Computed values

[PBEsol ΔSCF on r2SCAN+rVV10 geometries] clean Mo(110) surface, surface Mo atom (bonded to H and 10 Mo, and to 2 C and Mo of the adsorbate; 0.1 Å above the adsorbate-free surface's top heavy atom) beside reacted Mo(C6H6)2 (split into C12H11Mo (on Mo) and H (on Mo)), at a coverage of 0.89/nm² (remark: its lab check passed, but had no case like this; other products may be lower): molybdenum 3d5/2 electron binding energy below the Fermi level after calibration against a single experimental peak = 227.96 eV, E_B(Mo 3d5/2) − E_B(substrate Mo 3d5/2) = 0.06 eV